{"formula": "Y₈Ge₃SbTe₄", "sg": "R-3m", "xc": "r2SCAN+rVV10", "interband contribution to ε2 at 0.5 eV": 0.74, "interband contribution to ε2 at 0.75 eV": 0.28, "interband contribution to ε2 at 1 eV": 1.9, "interband contribution to ε2 at 1.25 eV": 8.1, "interband contribution to ε2 at 1.5 eV": 12, "interband contribution to ε2 at 2 eV": 12}
{"formula": "Al₂Ga₂Ba", "sg": "I4/mmm", "xc": "r²SCAN", "interband contribution to ε2 at 0.5 eV": 47, "interband contribution to ε2 at 0.75 eV": 25, "interband contribution to ε2 at 1 eV": 22, "interband contribution to ε2 at 1.25 eV": 21, "interband contribution to ε2 at 1.5 eV": 27, "interband contribution to ε2 at 2 eV": 26}
{"formula": "La2PtZn7", "sg": "P-4m2", "xc": "r²SCAN", "interband contribution to ε2 at 3 eV": 6.7, "interband contribution to ε2 at 5 eV": 7.7}
{"formula": "Sn₂ScLa₃", "sg": "Immm", "xc": "r²SCAN", "interband contribution to ε2 at 3 eV": 11, "interband contribution to ε2 at 5 eV": 8.5}
{"formula": "PtTi2Se6", "sg": "C2/m", "xc": "r2SCAN+rVV10", "interband contribution to ε2 at 3 eV": 11, "interband contribution to ε2 at 5 eV": 6.1}
{"formula": "Sn₃Rh₄Sb", "sg": "Pm", "xc": "r²SCAN", "interband contribution to ε2 at 3 eV": 12, "interband contribution to ε2 at 5 eV": 11}
{"formula": "Ga₄Ir₃Ca", "sg": "P4/mmm", "xc": "r²SCAN", "interband contribution to ε2 at 3 eV": 11, "interband contribution to ε2 at 5 eV": 5.7}
{"formula": "Ag₃PtY₄", "sg": "P4/mmm", "xc": "r²SCAN", "interband contribution to ε2 at 3 eV": 5.1, "interband contribution to ε2 at 5 eV": 8.0}